DFT results

Formula & Symmetry & System & Method & Remark & Result \\
\hline
SiO₂/strained-Si₀.₇₅Ge₀.₂₅(001) (in-plane lattice constant of Si) & - & Si atom (bonded to 3 Si at 2.35 to 2.55 Å and 1 Ge at 2.47 Å; 2.1 Å from the defect's centre; 7.8 Å into the Si0.75Ge0.25 from the interface) at a Si vacancy (charge -2; 8.9 Å into the Si0.75Ge0.25 from the interface) in a stack & PBEsol ΔSCF on HSE06 geometries & atoms' shifts narrowly missed their lab check; one small model of the interface; the alloy is an ordered stand-in; the frozen core made Si's shifts 12% too large in test molecules & core-level Si 2p binding-energy shift (relative to the same atom without the defect) -0.73 eV; initial-state part of the Si 2p shift (relative to the same atom without the defect) -0.58 eV; final-state (screening) part of the Si 2p shift (relative to the same atom without the defect) -0.15 eV \\
HfO₂/SiO₂ on Si₀.₅Ge₀.₅(001) pseudomorphically strained to Si & - & Si atom (bonded to 3 O at 1.62 to 1.67 Å and 1 Si at 2.50 Å; 1.4 Å from the defect's centre; 2.4 Å into the amorphous SiO2 from the Si0.5Ge0.5/SiO2 interface at the channel's upper face) at an O vacancy (charge 0; 2.3 Å into the amorphous SiO2 from the Si0.5Ge0.5/SiO2 interface at the channel's upper face) in a stack & PBEsol ΔSCF on HSE06 geometries & atoms' shifts narrowly missed their lab check; one small model of the interface; the alloy is an ordered stand-in; the frozen core made Si's shifts 12% too large in test molecules; includes this model's interface dipole & core-level Si 2p binding-energy shift (relative to the mean line inside the Si0.5Ge0.5 without the defect) 2.80 eV; initial-state part of the Si 2p shift (relative to the mean line inside the Si0.5Ge0.5 without the defect) 1.33 eV; final-state (screening) part of the Si 2p shift (relative to the mean line inside the Si0.5Ge0.5 without the defect) 1.47 eV \\
model structure 3 for the SiO₂-on-Si(001) system & - & Si atom (bonded to 3 O at 1.63 to 1.65 Å and 1 Si at 2.53 Å; 1.3 Å from the defect's centre; 4.6 Å into the amorphous SiO2 from the interface) at an O vacancy (charge 0; 5.6 Å into the amorphous SiO2 from the interface) in a stack & r2SCAN ΔSCF on HSE06 geometries & atoms' shifts narrowly missed their lab check; one small model of the interface; the frozen core made Si's shifts 12% too large in test molecules & core-level Si 2p binding-energy shift (relative to the same atom without the defect) -0.65 eV \\
SiO₂/4H-SiC structure (polar faces) after nitridation & - & Si atom (bonded to 4 O at 1.60 to 1.75 Å; 2.5 Å from the defect's centre; 4.6 Å into the amorphous SiO2 from the interface at the Si face (0001) of 4H-SiC) at an O vacancy (charge +2; 5.4 Å into the amorphous SiO2 from the interface at the C face (000-1) of 4H-SiC) in a stack & PBEsol ΔSCF on HSE06 geometries & atoms' shifts narrowly missed their lab check; one small model of the interface; not converged with the cell's size; the frozen core made Si's shifts 12% too large in test molecules & core-level Si 2p binding-energy shift (relative to the same atom without the defect) 1.20 eV; initial-state part of the Si 2p shift (relative to the same atom without the defect) 1.33 eV; final-state (screening) part of the Si 2p shift (relative to the same atom without the defect) -0.13 eV \\
(001)Si/Si₂N₂O structure & - & Si atom (bonded to 1 O at 1.60 Å, 2 N at 1.72 to 1.76 Å and 1 Si at 2.59 Å; 1.4 Å from the defect's centre; 1.6 Å into the amorphous Si2N2O from the interface) at an O vacancy (charge 0; 2.8 Å into the amorphous Si2N2O from the interface) in a stack & PBEsol ΔSCF on HSE06 geometries & atoms' shifts narrowly missed their lab check; one small model of the interface; the frozen core made Si's shifts 12% too large in test molecules; includes this model's interface dipole & core-level Si 2p binding-energy shift (relative to the mean line inside the Si without the defect) 2.18 eV; initial-state part of the Si 2p shift (relative to the mean line inside the Si without the defect) 1.17 eV; final-state (screening) part of the Si 2p shift (relative to the mean line inside the Si without the defect) 1.01 eV \\
pseudomorphic Si0.5Ge0.5 on Si(001) & - & Si atom (bonded to 3 Si at 2.33 to 2.34 Å and 1 Ge at 2.38 Å; 2.6 Å from the defect's centre; 0.7 Å into the Si from the interface) at interstitial H (charge -1; 0.5 Å into the Si from the interface) in a stack & r2SCAN ΔSCF on HSE06 geometries & atoms' shifts narrowly missed their lab check; one small model of the interface; the frozen core made Si's shifts 12% too large in test molecules; includes this model's interface dipole & core-level Si 2p binding-energy shift (relative to the mean line inside the Si0.5Ge0.5 without the defect) -0.48 eV \\
GaN capped with SiO₂ on its polar surfaces & - & Si atom (bonded to 3 O at 1.58 to 1.79 Å and 1 N at 1.74 Å; 1.9 Å from the defect's centre; 1.0 Å into the amorphous SiO2 from the interface at the N face (000-1) of GaN) at an O vacancy (charge +2; 2.7 Å into the amorphous SiO2 from the interface at the N face (000-1) of GaN) in a stack & r2SCAN ΔSCF on HSE06 geometries & atoms' shifts narrowly missed their lab check; one small model of the interface; the frozen core made Si's shifts 12% too large in test molecules & core-level Si 2p binding-energy shift (relative to the mean line inside the amorphous SiO2 without the defect) 1.42 eV \\
diamond cubic Si & - & Naᵢ–Au_Si pair, charge -2, atom: Si with 3 Si at 2.32 to 2.40 Å, 1 Au at 2.44 Å and 1 Na at 2.76 Å, 2.4 Å from the defect & r2SCAN ΔSCF & such values missed their lab check; one k-point can split like atoms by about 0.3 eV; the frozen core may make Si's shifts 10 to 20% too large & core-level Si 2p binding-energy shift (relative to the perfect crystal) -1.18 eV; initial-state part of the Si 2p shift (relative to the perfect crystal) -1.12 eV; final-state (screening) part of the Si 2p shift (relative to the perfect crystal) -0.06 eV \\
(001)Si/Si₃N₄ structure & - & Si atom (bonded to 4 Si at 2.36 to 2.60 Å; 2.2 Å from the defect's centre; 7.9 Å into the Si from the other interface) at a Si vacancy (charge -2; 9.3 Å into the Si from the interface) in a stack & r2SCAN ΔSCF on HSE06 geometries & atoms' shifts narrowly missed their lab check; one small model of the interface; the frozen core made Si's shifts 12% too large in test molecules & core-level Si 2p binding-energy shift (relative to the same atom without the defect) -0.94 eV \\
hexagonal BN & - & Si_B–Al_B pair, at the measured lattice, charge -1, atom: Si with 3 N at 1.72 to 1.76 Å and 1 B at 2.13 Å, part of the defect & HSE06 ΔSCF on r2SCAN geometries & such values missed their lab check; the frozen core may make Si's shifts 10 to 20% too large & core-level Si 2p binding-energy shift (relative to Si on B's site at charge +1) -3.74 eV \\
HfO2/SiO2 on Si0.75Ge0.25(001) strained to Si & - & Si atom (bonded to 1 H at 1.48 Å, 2 Si at 2.35 Å and 1 Ge at 2.39 Å; bonded to the added H; 1.5 Å into the Si0.75Ge0.25 from the Si0.75Ge0.25/SiO2 interface at the channel's upper face) at a Si vacancy with added 2 H (charge 0; 2.5 Å into the Si0.75Ge0.25 from the Si0.75Ge0.25/SiO2 interface at the channel's upper face) in a stack & PBEsol ΔSCF on HSE06 geometries & atoms' shifts narrowly missed their lab check; one small model of the interface; the alloy is an ordered stand-in; the frozen core made Si's shifts 12% too large in test molecules & core-level Si 2p binding-energy shift (relative to the mean line inside the Si0.75Ge0.25 without the defect) -0.24 eV; initial-state part of the Si 2p shift (relative to the mean line inside the Si0.75Ge0.25 without the defect) -0.51 eV; final-state (screening) part of the Si 2p shift (relative to the mean line inside the Si0.75Ge0.25 without the defect) 0.27 eV \\
4H-SiC & P6₃mc & point defect Irᵢ, 4H polytype, charge +3, atom: Si with 4 C at 1.75 to 2.04 Å and 1 Ir at 2.20 Å, 2.2 Å from the defect & PBEsol ΔSCF on r2SCAN geometries & such values missed their lab check; the frozen core may make Si's shifts 10 to 20% too large & core-level Si 2p binding-energy shift (relative to the same site in the perfect crystal) 1.98 eV; core-level Si 2p binding-energy shift (relative to the mean over Si's sites in the perfect crystal) 2.00 eV \\
m-phase HfO₂(001) on an amorphous SiO₂ layer & - & Si atom (bonded to 3 O at 1.61 to 1.67 Å and 1 Si at 2.38 Å; 1.4 Å from the defect's centre; 0.9 Å into the amorphous SiO2 from the interface) at an O vacancy (charge 0; 1.9 Å into the amorphous SiO2 from the interface) in a stack & HSE06 ΔSCF & atoms' shifts narrowly missed their lab check; one small model of the interface; the frozen core made Si's shifts 12% too large in test molecules & core-level Si 2p binding-energy shift (relative to the same atom without the defect) -0.54 eV \\
SiO₂/strained-Si₀.₅Ge₀.₅(001) (in-plane lattice constant of Si) & - & Si atom (bonded to 3 O at 1.62 to 1.65 Å and 1 Si at 2.56 Å; 1.3 Å from the defect's centre; 1.7 Å into the amorphous SiO2 from the interface) at an O vacancy (charge 0; 2.2 Å into the amorphous SiO2 from the interface) in a stack & HSE06 ΔSCF & atoms' shifts narrowly missed their lab check; one small model of the interface; the alloy is an ordered stand-in; the frozen core made Si's shifts 12% too large in test molecules & core-level Si 2p binding-energy shift (relative to the same atom without the defect) -0.54 eV \\
Al2O3 on Si(001) & - & Si atom (bonded to 1 F at 1.60 Å, 1 O at 1.65 Å and 2 Si at 2.31 to 2.33 Å; bonded to the added F; 0.8 Å into the Si from the interface) at a Si dangling bond (backed by two Si and one O) with added F (charge 0; 0.2 Å into the Si from the interface) in a stack & HSE06 ΔSCF & atoms' shifts narrowly missed their lab check; one small model of the interface; the frozen core made Si's shifts 12% too large in test molecules & core-level Si 2p binding-energy shift (relative to the mean line inside the Si without the defect) 1.84 eV \\
HfO2/SiO2 on Si(001) & - & Si atom (bonded to 1 H at 1.57 Å and 3 Si at 2.35 to 2.39 Å; bonded to the added H; 1.9 Å into the Si from the Si/SiO2 interface at the channel's upper face) at interstitial H (charge +1; 0.9 Å into the Si from the Si/SiO2 interface at the channel's upper face) in a stack & HSE06 ΔSCF & atoms' shifts narrowly missed their lab check; one small model of the interface; the frozen core made Si's shifts 12% too large in test molecules & core-level Si 2p binding-energy shift (relative to the same atom without the defect) 1.23 eV \\
orthorhombic Hf0.5Zr0.5O2(100) on amorphous SiO2 & - & Si atom (bonded to 3 O at 1.63 to 1.70 Å and 1 Si at 2.40 Å; 1.3 Å from the defect's centre; 0.7 Å into the amorphous SiO2 from the interface) at an O vacancy (charge 0; 1.9 Å into the amorphous SiO2 from the interface) in a stack & PBEsol ΔSCF on HSE06 geometries & atoms' shifts narrowly missed their lab check; one small model of the interface; the alloy is an ordered stand-in; the frozen core made Si's shifts 12% too large in test molecules & core-level Si 2p binding-energy shift (relative to the mean line inside the amorphous SiO2 without the defect) -0.60 eV; initial-state part of the Si 2p shift (relative to the mean line inside the amorphous SiO2 without the defect) 0.29 eV; final-state (screening) part of the Si 2p shift (relative to the mean line inside the amorphous SiO2 without the defect) -0.89 eV \\
pseudomorphic Si0.75Ge0.25 on Si(001) & - & Si atom (bonded to 3 Si at 2.36 to 2.43 Å; 2.1 Å from the defect's centre; 7.5 Å into the Si from the other interface) at a Si vacancy (charge -2; 7.5 Å into the Si from the interface) in a stack & PBEsol ΔSCF on HSE06 geometries & atoms' shifts narrowly missed their lab check; one small model of the interface; the frozen core made Si's shifts 12% too large in test molecules; includes this model's interface dipole & core-level Si 2p binding-energy shift (relative to the mean line inside the Si0.75Ge0.25 without the defect) -0.80 eV; initial-state part of the Si 2p shift (relative to the mean line inside the Si0.75Ge0.25 without the defect) -0.64 eV; final-state (screening) part of the Si 2p shift (relative to the mean line inside the Si0.75Ge0.25 without the defect) -0.16 eV \\